First-principles data

(1-ethyl-1,4-cyclohexadiene)(ethylbenzene)ruthenium adsorbed on a full inhibitor layer of butanal (bound by butanal → C4H7O* + ½ H2; 3.8 per nm²) on clean Ru(0001) surface (1.57 nm² cell) was studied in transition-state theory on r²SCAN+rVV10 (remark: not checked against measurements; with estimated vibrations), where its Arrhenius activation energy for molecular desorption (250 °C) equals 0.80 eV, its log10 of the attempt frequency for molecular desorption in s⁻¹ at 250 °C equals 19.1, its log10 of the molecular desorption rate constant in s⁻¹ at 150 °C equals 9.5, its log10 of the molecular desorption rate constant in s⁻¹ at 250 °C equals 11.4 and its log10 of the molecular desorption rate constant in s⁻¹ at 350 °C equals 12.6.

Bis(ethylcyclopentadienyl)ruthenium adsorbed on a full inhibitor layer of acetic acid (bound by AcOH + OH* → C2H3O2* + H2O; 4.1 per nm²) on amorphous TiO2 with 4.1 OH per nm² (1.46 nm² cell) was studied in transition-state theory on HSE06-D3(BJ)//r²SCAN+rVV10 (remark: not checked against measurements; one patch of a glass that a learned potential made; with estimated vibrations), where its Arrhenius activation energy for molecular desorption (250 °C) equals 1.03 eV, its log10 of the molecular desorption rate constant in s⁻¹ at 150 °C equals 6.0, its log10 of the molecular desorption rate constant in s⁻¹ at 250 °C equals 8.4 and its log10 of the molecular desorption rate constant in s⁻¹ at 350 °C equals 9.9.

Within transition-state theory on r²SCAN+rVV10, bis(ethylcyclopentadienyl)ruthenium adsorbed on bare WC(0001), ending in W (0.88 nm² cell) (remark: not checked against measurements; crowded by its periodic images; the adsorbed molecule has a nearly broken bond) is found to have an Arrhenius activation energy for molecular desorption (250 °C) of 3.41 eV, a log10 of the attempt frequency for molecular desorption in s⁻¹ at 250 °C of 18.9, a log10 of the molecular desorption rate constant in s⁻¹ at 150 °C of -21.7, a log10 of the molecular desorption rate constant in s⁻¹ at 250 °C of -13.9, a log10 of the molecular desorption rate constant in s⁻¹ at 350 °C of -8.7 and a log10 of the molecular desorption rate constant in s⁻¹ at 450 °C of -4.9.

Within transition-state theory on r²SCAN+rVV10, MoO2Cl2 adsorbed on a full inhibitor layer of ethanol (bound by EtOH + OH* → C2H5O* + H2O; 3.4 per nm²) on amorphous WO3 slab with a surface OH density of 4.1 per nm², modeling the native oxide on tungsten (1.46 nm² cell) (remark: not checked against measurements; one patch of a glass that a learned potential made; with estimated vibrations) is found to have an Arrhenius activation energy for molecular desorption (400 °C) of 0.73 eV, a log10 of the attempt frequency for molecular desorption in s⁻¹ at 400 °C of 17.2, a log10 of the molecular desorption rate constant in s⁻¹ at 250 °C of 10.1, a log10 of the molecular desorption rate constant in s⁻¹ at 400 °C of 11.7 and a log10 of the molecular desorption rate constant in s⁻¹ at 550 °C of 12.6.